Calculated properties

r²SCAN predicts that an O atom (bonded to 2 In and 1 Ga; 2.93 Å from the defect) at interstitial H (charge -1; as H on metal; nearest metals Ga at 1.7 Å, Zn at 1.9 Å, Ga at 2.4 Å, Ga at 2.6 Å and Ga at 3.2 Å) in amorphous phase of InGaZnO4 (3 K/ps quench) (remark: not checked against measurements; a learned potential made the glass; usually not the lowest form at this charge; without the cell's charged background, about 0.2 eV higher per unit of positive charge; with the core hole its sign may differ) has an initial-state O 1s core-level binding energy shift relative to the O average in the defect-free film of -0.32 eV and an initial-state chemical shift of the O 1s XPS binding energy from the same atom's defect-free value of -0.22 eV.
r²SCAN predicts that an O atom (bonded to 1 In, 1 Ga and 1 Zn; 2.27 Å from the defect) at an O vacancy holding one H (charge -1; as H on metal; the missing O was bonded to 2 In and 1 Ga; nearest metals Ga at 1.6 Å, In at 1.9 Å, In at 2.3 Å, In at 3.2 Å and Zn at 3.3 Å) in amorphous In-Ga-Zn oxide (In:Ga:Zn = 1:2:1) (remark: not checked against measurements; a learned potential made the glass; metals trap two of the electrons, and in HSE06 such forms are almost never as stable as charge +1; without the cell's charged background, about 0.2 eV higher per unit of positive charge; with the core hole its sign may differ) has an initial-state O 1s core-level binding energy shift relative to the O average in the defect-free film of -0.23 eV and an initial-state chemical shift of the O 1s XPS binding energy from the same atom's defect-free value of 0.28 eV.
r²SCAN predicts that an O atom (bonded to 3 In and 1 Zn; 3.39 Å from the defect) at an O vacancy (charge 0; the missing O was bonded to 1 In, 1 Ga and 2 Zn; nearest metals Ga at 1.7 Å, Zn at 1.8 Å, Zn at 1.9 Å, In at 2.6 Å and Ga at 3.3 Å) in amorphous mixed oxide of indium, gallium and zinc in the atomic proportions 3:1:2 (remark: not checked against measurements; a learned potential made the glass; with the core hole its sign may differ) has an initial-state O 1s core-level binding energy shift relative to the O average in the defect-free film of 0.27 eV and an initial-state chemical shift of the O 1s XPS binding energy from the same atom's defect-free value of 0.04 eV.
r²SCAN gives an O atom (bonded to 3 In; to 4 In without the defect; 2.68 Å from the defect) at interstitial H (charge -1; as a hydroxyl; nearest metals In at 2.4 Å, In at 2.7 Å, In at 2.7 Å, In at 2.7 Å and In at 2.8 Å) in In-Zn-O in the amorphous phase (In:Zn at. ratio 5:1) (remark: not checked against measurements; a learned potential made the glass; it may ionize in a larger cell; metals trap two of the electrons, and in HSE06 such forms are almost never as stable as charge +1; without the cell's charged background, about 0.2 eV higher per unit of positive charge; with the core hole its sign may differ) an initial-state O 1s core-level binding energy shift relative to the O average in the defect-free film of -0.33 eV and an initial-state chemical shift of the O 1s XPS binding energy from the same atom's defect-free value of -0.95 eV.
r²SCAN predicts that an O atom (bonded to 1 In and 2 Zn; to 1 In and 3 Zn without the defect; 3.45 Å from the defect) at an O vacancy holding one H (charge -1; as H on metal; the missing O was bonded to 2 Ga and 1 Zn; nearest metals Zn at 1.2 Å, Ga at 1.8 Å, Ga at 2.2 Å, Zn at 3.1 Å and Zn at 3.6 Å) in amorphous In-Ga-Zn oxide (In:Ga:Zn = 1:3:2) (remark: not checked against measurements; a learned potential made the glass; metals trap two of the electrons, and in HSE06 such forms are almost never as stable as charge +1; includes a lasting rearrangement of the glass; without the cell's charged background, about 0.2 eV higher per unit of positive charge; with the core hole its sign may differ) has an initial-state O 1s core-level binding energy shift relative to the O average in the defect-free film of -0.47 eV and an initial-state chemical shift of the O 1s XPS binding energy from the same atom's defect-free value of -0.39 eV.
r²SCAN predicts that an O atom (bonded to 1 Ga and 2 Zn; 3.77 Å from the defect) at interstitial H (charge +1; as a hydroxyl; nearest metals In at 2.6 Å, In at 2.7 Å, Zn at 2.9 Å, In at 3.2 Å and In at 3.3 Å) in amorphous mixed oxide of indium, gallium and zinc in the atomic proportions 4:2:3 (remark: not checked against measurements; a learned potential made the glass; without the cell's charged background, about 0.2 eV higher per unit of positive charge; with the core hole its sign may differ) has an initial-state O 1s core-level binding energy shift relative to the O average in the defect-free film of -0.15 eV and an initial-state chemical shift of the O 1s XPS binding energy from the same atom's defect-free value of 0.26 eV.
r²SCAN gives an O atom (bonded to 2 In and 2 Zn; to 2 In and 1 Zn without the defect; 3.46 Å from the defect) at an O vacancy holding one H (charge +1; as H on metal; the missing O was bonded to 2 In and 2 Zn; nearest metals Zn at 1.8 Å, In at 2.2 Å, In at 2.4 Å, Zn at 2.6 Å and Zn at 3.0 Å) in In-Zn-O in the amorphous phase (In:Zn at. ratio 1:3) (remark: not checked against measurements; a learned potential made the glass; without the cell's charged background, about 0.2 eV higher per unit of positive charge; with the core hole its sign may differ) an initial-state O 1s core-level binding energy shift relative to the O average in the defect-free film of -0.50 eV and an initial-state chemical shift of the O 1s XPS binding energy from the same atom's defect-free value of 0.24 eV.
r²SCAN predicts that an O atom (bonded to 1 In and 2 Ga; 3.08 Å from the defect) at an O vacancy (charge +2; the missing O was bonded to 3 In and 1 Ga; nearest metals In at 2.2 Å, Ga at 2.3 Å, In at 2.5 Å, In at 2.6 Å and Ga at 3.8 Å) in In-Ga-O in the amorphous phase (In:Ga at. ratio 1:1) (remark: not checked against measurements; a learned potential made the glass; without the cell's charged background, about 0.2 eV higher per unit of positive charge; with the core hole its sign may differ) has an initial-state O 1s core-level binding energy shift relative to the O average in the defect-free film of -0.14 eV and an initial-state chemical shift of the O 1s XPS binding energy from the same atom's defect-free value of 0.14 eV.
r²SCAN gives an O atom (neighbours Ga at 1.84 Å (which has 4 O), Ga at 1.91 Å (3 O), In at 2.16 Å (6 O); 3.09 Å from the defect) at an O vacancy (charge 0; the missing O was bonded to 2 In, 1 Ga and 1 Zn; nearest metals Ga at 1.7 Å, Zn at 1.7 Å, In at 2.5 Å, In at 3.0 Å and Ga at 3.5 Å) in amorphous mixed oxide of indium, gallium and zinc in the atomic proportions 5:1:3 (remark: not checked against measurements; a learned potential made the glass; with the core hole its sign may differ) an initial-state O 1s core-level binding energy shift relative to the O average in the defect-free film of -0.33 eV and an initial-state chemical shift of the O 1s XPS binding energy from the same atom's defect-free value of -0.37 eV.
r²SCAN predicts that an O atom (bonded to 1 In, 1 Ga and 2 Zn; 3.37 Å from the defect) at an O vacancy holding two H (charge +2; as one H on metal and a hydroxyl; the missing O was bonded to 2 In and 2 Zn; nearest metals In at 2.0 Å, Zn at 2.5 Å, In at 2.8 Å, Zn at 3.1 Å and Zn at 3.5 Å) in amorphous mixed oxide of indium, gallium and zinc in the atomic proportions 1:1:2 (remark: not checked against measurements; a learned potential made the glass; without the cell's charged background, about 0.2 eV higher per unit of positive charge; with the core hole its sign may differ) has an initial-state O 1s core-level binding energy shift relative to the O average in the defect-free film of 0.03 eV and an initial-state chemical shift of the O 1s XPS binding energy from the same atom's defect-free value of -0.14 eV.
r²SCAN predicts that an O atom (neighbours Ga at 1.94 Å (which has 4 O), In at 2.07 Å (5 O), In at 2.24 Å (5 O), In at 2.39 Å (6 O); 2.27 Å from the defect) at an O vacancy holding one H (charge +1; as H on metal; the missing O was bonded to 2 In and 1 Ga; nearest metals Ga at 1.6 Å, In at 2.2 Å, In at 2.6 Å, In at 3.2 Å and In at 3.6 Å) in amorphous mixed oxide of indium, gallium and zinc in the atomic proportions 3:1:1 (remark: not checked against measurements; a learned potential made the glass; without the cell's charged background, about 0.2 eV higher per unit of positive charge; with the core hole its sign may differ) has an initial-state O 1s core-level binding energy shift relative to the O average in the defect-free film of 0.97 eV and an initial-state chemical shift of the O 1s XPS binding energy from the same atom's defect-free value of 0.54 eV.
r²SCAN predicts that an O atom (bonded to 1 In and 2 Ga; 3.07 Å from the defect) at an O vacancy holding two H (charge 0; as two H on metals; the missing O was bonded to 4 Ga; nearest metals Ga at 1.6 Å, Ga at 2.1 Å, Ga at 2.3 Å, Ga at 2.3 Å and Ga at 3.2 Å) in amorphous In-Ga oxide (In:Ga = 1:2) (remark: not checked against measurements; a learned potential made the glass; with the core hole its sign may differ) has an initial-state O 1s core-level binding energy shift relative to the O average in the defect-free film of -0.05 eV and an initial-state chemical shift of the O 1s XPS binding energy from the same atom's defect-free value of -0.20 eV.
r²SCAN gives an O atom (bonded to 4 In; to 3 In without the defect; 2.82 Å from the defect) at interstitial H (charge -1; as H on metal; nearest metals Zn at 1.7 Å, In at 2.3 Å, In at 2.4 Å, In at 2.5 Å and In at 3.0 Å) in amorphous mixed oxide of indium, gallium and zinc in the atomic proportions 4:1:1 (remark: not checked against measurements; a learned potential made the glass; usually not the lowest form at this charge; includes a lasting rearrangement of the glass; without the cell's charged background, about 0.2 eV higher per unit of positive charge; with the core hole its sign may differ) an initial-state O 1s core-level binding energy shift relative to the O average in the defect-free film of -0.09 eV and an initial-state chemical shift of the O 1s XPS binding energy from the same atom's defect-free value of 0.53 eV.
r²SCAN predicts that an O atom (bonded to 3 In; 3.99 Å from the defect) at an O vacancy (charge +2; the missing O was bonded to 4 In; nearest metals In at 2.0 Å, In at 2.2 Å, In at 2.3 Å, In at 3.0 Å and Ga at 3.2 Å) in In-Ga-O in the amorphous phase (In:Ga at. ratio 3:1) (remark: not checked against measurements; a learned potential made the glass; without the cell's charged background, about 0.2 eV higher per unit of positive charge; with the core hole its sign may differ) has an initial-state O 1s core-level binding energy shift relative to the O average in the defect-free film of -0.09 eV and an initial-state chemical shift of the O 1s XPS binding energy from the same atom's defect-free value of 0.01 eV.
r²SCAN gives an O atom (bonded to 2 In and 2 Ga; 3.25 Å from the defect) at an O vacancy holding two H (charge 0; as two H on metals; the missing O was bonded to 1 In and 3 Ga; nearest metals Ga at 2.1 Å, Ga at 2.1 Å, In at 2.3 Å, Ga at 2.8 Å and In at 3.5 Å) in In-Ga-O in the amorphous phase (In:Ga at. ratio 1:5) (remark: not checked against measurements; a learned potential made the glass; with the core hole its sign may differ) an initial-state O 1s core-level binding energy shift relative to the O average in the defect-free film of -0.47 eV and an initial-state chemical shift of the O 1s XPS binding energy from the same atom's defect-free value of -0.04 eV.
r²SCAN predicts that an O atom (bonded to 4 In; 3.71 Å from the defect) at an O vacancy holding one H (charge -1; as H on metal; the missing O was bonded to 2 In and 2 Ga; nearest metals Ga at 2.0 Å, In at 2.1 Å, In at 2.2 Å, Ga at 2.2 Å and In at 3.5 Å) in amorphous mixed oxide of indium, gallium and zinc in the atomic proportions 3:2:1 (remark: not checked against measurements; a learned potential made the glass; metals trap two of the electrons, and in HSE06 such forms are almost never as stable as charge +1; without the cell's charged background, about 0.2 eV higher per unit of positive charge; with the core hole its sign may differ) has an initial-state O 1s core-level binding energy shift relative to the O average in the defect-free film of -0.38 eV and an initial-state chemical shift of the O 1s XPS binding energy from the same atom's defect-free value of -0.06 eV.